the gas-phase reaction ScCp2(CF3) → ScCp2 + CF3 by PBE0-D3(BJ) → Sc-L bond length in the reactant (L = leaving ligand, bound through C) 2.247 Å, Wiberg-Mayer bond order to the leaving group (total) 0.55, relaxed bond stiffness (inverse compliance) of the bond being cleaved 158 N/m, Bader charge of the leaving ligand in the reactant -0.74 e, vertical electronic dissociation energy (unrelaxed fragments) 413 kJ mol⁻¹
gas-phase reaction Sc(vinyl)3 → Sc(vinyl)2 + vinyl by PBE0-D3(BJ) → Sc-L bond length in the reactant (L = leaving ligand, bound through C) 2.141 Å, Wiberg-Mayer bond order to the leaving group (total) 0.70, relaxed bond stiffness (inverse compliance) of the bond being cleaved 195 N/m, Bader charge of the leaving ligand in the reactant -0.62 e, vertical electronic dissociation energy (unrelaxed fragments) 381 kJ mol⁻¹